| Compound | Symmetry | System | Method | Remark | Result |
|---|---|---|---|---|---|
| Co5FeZn2 | No. 139 | (100) facet, 3.9 Å thick | PBEsol | - | mean nearest-neighbor separation 2.384 angstrom; slab thickness between the outermost nuclei 2.481 angstrom; minimum atomic pair distance r_min 2.320 angstrom |
| Hf3S2Se3TaTe3 | No. 6 | - | HSE06+D3(BJ) | - | computed bandgap 0.0 eV |
| Cd2InNaS4 | No. 121 | - | HISS | - | computed bandgap 3.0 eV |
| ordered Sn0.5Si0.25Ge0.25N | No. 8 | - | TASK | - | m_e* 0.30 m_0 |
| Zr5N2 | P-1 | - | r2SCAN | - | a 5.524 angstrom; b lattice parameter 6.246 angstrom; c 7.759 angstrom |
| Cd2HgTe3 | No. 31 | (100) facet, 4.6 Å thick | PBEsol | - | E_vac − E_VBM 5.2 eV |
| Ge2HfNi2 | No. 139 | (100) facet, 7.6 Å thick | PBEsol | - | work function φ 4.7 eV |
| MnTiW2 | - | (110)-oriented film, thickness: approx. 9 Å | LDA | - | magnetic moment 0.2 μ_B/atom |
| LiRuBi2O6 | P21/c | neutral O vacancy (4-fold site), 40-atom cell, from the pure elements | r2SCAN | not the ground state | energy of formation 3.1 eV |
| HfV2Ga4 | I4/mmm | (101) surface, 8.0 Å film | HSE06 | doubtful: it includes the strain energy of another functional's geometry | surface energy σ 1.6 J m⁻² |
| I6Na2Pt | No. 148 | - | optB86b-vdW | doubtful: it includes the strain energy of another functional's geometry | formation energy from the elements -1.0 eV atom⁻¹ |
| HfTiCu | I4mm | (110) surface, 6.4 Å film | AM05 | - | work function φ 3.3 eV |
| Gd3CuO6 | P-1 | (110) surface, 8.8 Å film | PBEsol | - | magnetic moment 2.1 μ_B/atom |
| 4H-SZn | No. 186 | substitutional arsenic on the zinc site (AsZn) (site 2 of 2), sublattice concentration 1/16 | SevenNet-0 (machine-learned potential) | - | substitution energy E_sub 2.8 eV |
| InGa4NAs4 | Cm | neutral Ga vacancy (site 3 of 4), 30-atom cell | LDA | doubtful | M_tot per cell 0.409 μB; largest on-site spin moment 0.079 μB |
| ZrNbW4 | F-43m | Hf substituting for Zr, 1 in 4 | rev-vdW-DF2 | - | electronic density of states near the Fermi level (within about 0.4 eV) 0.607 states/eV per atom |